According to DFT (r2SCAN), an O atom (bonded to 1 In, 1 Ga and 2 Zn; 3.08 Å from the defect) at interstitial H (charge -1; as a hydroxyl; nearest metals Ga at 2.4 Å, Zn at 2.6 Å, In at 2.8 Å, Ga at 3.1 Å and Zn at 3.3 Å) in amorphous InGaZnO4 (remark: not checked against measurements; a learned potential made the glass; metals trap two of the electrons, and in HSE06 such forms are almost never as stable as charge +1; includes a lasting rearrangement of the glass; without the cell's charged background, about 0.2 eV higher per unit of positive charge; with the core hole its sign may differ) has an O 1s binding energy shift in the initial-state approximation, relative to the O mean in the pristine film of 0.50 eV and an initial-state O 1s core-level binding energy shift relative to the same atom in the defect-free structure of 0.02 eV.